First-principles data

Task: estimate the vdW-DF2 result for SrHOBr (space group P63mc) (remark: without LO-TO splitting).
Answer: highest zone-center phonon 3459 cm-1

Task: estimate the HSE06+D3(BJ) result for In2N (space group R-3m) (on the lattice of Sc2N) (remark: without LO-TO splitting).
Answer: highest zone-center phonon 385 cm-1